DFT results

1. orthorhombic VGeSi (#22), (010) in-plane biaxial strain of +1.6%: PBE d_max from Ge to its first coordination shell 2.769 angstrom, out-of-plane strain ε⊥ for the (010) orientation -0.979 %
2. Ca2Mg2HfScGe4 (Amm2), -1.6% biaxial strain in the (001) plane: PBEsol d_max from Ge to its first coordination shell 2.993 angstrom, out-of-plane strain ε⊥ for the (001) orientation 0.777 %
3. orthorhombic GeS (#62), uniaxial strain ∥ [001]: +2%: rev-vdW-DF2 d_max from Ge to its first coordination shell 2.466 angstrom, average lateral strain -0.501 %
4. orthorhombic Co₆GeSi₅ (#25), uniaxial strain ∥ [001]: -2.25%: PBEsol d_max from Ge to its first coordination shell 2.748 angstrom, average lateral strain 0.638 %
5. GeSi2N4 (Cc), -0.5% biaxial strain in the (010) plane: PBE d_max from Ge to its first coordination shell 1.867 angstrom, out-of-plane strain ε⊥ for the (010) orientation 0.293 %
6. monoclinic Ir₂Ni₂SiGe₃ (#6), P = 16 GPa: PBEsol d_max from Ge to its first coordination shell 2.710 angstrom, volume change -7.205 %
7. orthorhombic ordered Sn₀.₅Ge₀.₅O₂ (#65), uniaxial strain ∥ [100]: +1.5%: PBEsol d_max from Ge to its first coordination shell 1.937 angstrom, average lateral strain -0.253 %
8. SiGe7 (Pmm2): PBE d_max from Ge to its first coordination shell 2.502 angstrom
9. monoclinic VW₃Ge₂Si₆ (#8), (100) in-plane biaxial strain of -2%: PBEsol d_max from Ge to its first coordination shell 2.657 angstrom, out-of-plane strain ε⊥ for the (100) orientation 0.890 %
10. orthorhombic ordered PtGe₀.₅Si₀.₅ (#31), (010) in-plane biaxial strain of +0.75%: PBE d_max from Ge to its first coordination shell 3.001 angstrom, out-of-plane strain ε⊥ for the (010) orientation -0.880 %
11. monoclinic PdPt₃SiGe₃ (#6), (001) in-plane biaxial strain of -1%: r²SCAN d_max from Ge to its first coordination shell 2.979 angstrom, out-of-plane strain ε⊥ for the (001) orientation 1.113 %
12. orthorhombic PdNiGe₂ (palladium nickel germanide) (#31), uniaxial strain ∥ [010]: -1.2%: PBEsol d_max from Ge to its first coordination shell 2.880 angstrom, average lateral strain 0.471 %